According to PBEsol, CdPtNiZn [I-4m2, #119] has a phonon-limited resistivity at 300 K of 5 μΩ cm. At the r2SCAN level, NbRuRhCu [Pmmm, #47] shows a phonon-limited resistivity at 300 K of 28 μΩ cm.